* magnesium carbide (MgC<sub>2</sub>) (space group No. 136), substitutional gold impurity at the magnesium site, doped with 12.5% gold: r2SCAN+SOC total spin moment per cell 0.978 Bohr magnetons, maximum atom-resolved spin moment 0.425 Bohr magnetons, largest absolute orbital contribution to an atom's magnetic moment 0.062 Bohr magnetons
* SiWO<sub>5</sub> (space group No. 15), substitutional iron impurity at the silicon site, 1 of 4 replaced: TPSS computed largest E<sub>g</sub> near the Fermi energy 0.741 eV, computed highest occupied to lowest unoccupied eigenvalue gap 0.741 eV
* RhPoBr (space group No. 12), 2D sheet, 1 layer thick: HSE12 computed bandgap energy 2.4 eV
* barium indium oxide (BaInO<sub>3</sub>) (space group No. 221), neutral vacant barium site, 35-site supercell: r2SCAN+SOC DOS within ~0.4 eV of E<sub>F</sub> 1.036 states/eV per atom
* MgTi2C (space group R-3m), (11-20) surface, 4.6 Å film: HSE06 DOS within ~0.2 eV of E<sub>F</sub> 0.730 states/eV per atom
* orthorhombic BeSiN2 (space group Pna21), Se substituting for Si, 1 in 8: HISS computed largest E<sub>g</sub> near the Fermi energy 4.848 eV, computed highest occupied to lowest unoccupied eigenvalue gap 4.848 eV
* ScHfSb (space group P4/nmm), W substituting for Sc, 1 in 8: r2SCAN+SOC (remark: doubtful: it includes the strain energy of another functional's geometry) substitution energy E<sub>sub</sub> 3.3 eV
* Ca<sub>4</sub>Sb<sub>2</sub>N(100) (space group No. 139), d<sub>slab</sub> = 4.7 Å: r2SCAN+SOC (remark: doubtful: it includes the strain energy of another functional's geometry) surface formation energy 0.7 J/m^2
* strontium nickel silicide (Sr<sub>2</sub>NiSi<sub>3</sub>) (space group No. 189): SevenNet-l3i5 (machine-learned potential) cell volume per atom 22 Å³/atom
* D88 Zr<sub>5</sub>Si<sub>3</sub>: HSE06 DOS within ~0.4 eV of E<sub>F</sub> 0.368 states/eV per atom
* Cd3SnPb2As3Sb3 (space group Cm): LDA cell volume per atom 31 Å³/atom
* lithium iridium oxide (Li<sub>4</sub>IrO<sub>4</sub>) (space group No. 87), (101) face, d<sub>slab</sub> = 9.8 Å: r2SCAN+D3(BJ)-ATM (remark: not the ground state) surface formation energy 0.7 J/m^2
* lutetium niobium oxide (LuNbO<sub>4</sub>) (space group No. 12), (001) face, d<sub>slab</sub> = 20.2 Å: PBEsol CBM depth below vacuum 4.5 eV
* CdHgS2 (space group Pmc21), (010) surface, 21.5 Å film: WC IP 5.8 eV
* intermetallic AgAl<sub>5</sub>(10-10) (space group No. 164), d<sub>slab</sub> = 12.4 Å: r²SCAN electron work function 4.3 eV
* lithium copper gallium selenide (LiCuGa<sub>2</sub>Se<sub>4</sub>) (space group No. 121): PBEsol+D3 bulk elastic modulus 56 GPa
* vanadium molybdenum antimonide (V<sub>3</sub>Mo<sub>3</sub>Sb<sub>2</sub>) (space group No. 155), (10-10) face, d<sub>slab</sub> = 8.1 Å: LDA (remark: doubtful: it includes the strain energy of another functional's geometry) surface formation energy 2.4 J/m^2
* La2Ir2Cu (space group Immm), (100) surface, 6.4 Å film: BEEF-vdW computed bandgap energy 0.0 eV
* intermetallic Rh<sub>5</sub>InAl<sub>4</sub>(101) (space group No. 123), d<sub>slab</sub> = 8.7 Å: vdW-DF3-opt2 (remark: doubtful: it includes the strain energy of another functional's geometry) surface formation energy 2.5 J/m^2
* PdPtGe (space group I-4m2), Co substituting for Pt, 25% Co: WC DOS within ~0.4 eV of E<sub>F</sub> 0.389 states/eV per atom
* Ni7Sn (space group Fm-3m), neutral Ni-on-Sn antisite, 32-atom cell: PBEsol DOS within ~0.4 eV of E<sub>F</sub> 1.429 states/eV per atom, spin polarization P close to the Fermi level -45.97 %, total spin moment per cell 12.22 Bohr magnetons, maximum atom-resolved spin moment 0.607 Bohr magnetons
* 2H-TaS2 (space group P63/mmc): LDA DOS within ~0.4 eV of E<sub>F</sub> 0.645 states/eV per atom
* Sr2PbC3O9 (space group C2): MACE-MPA-0 (machine-learned potential) formation energy per atom -2.1 eV/atom
* intermetallic ZrPdIn<sub>2</sub>, slab model of the (001) surface, ≈10-Å-thick layer, indices in the ordered crystal's lattice basis: PBEsol unit cell dimension a 4.401 Å, lattice parameter b 10.38 Å, mean nearest-neighbour (NN) spacing 2.763 Å, thickness d from the bottommost to the topmost atom 9.737 Å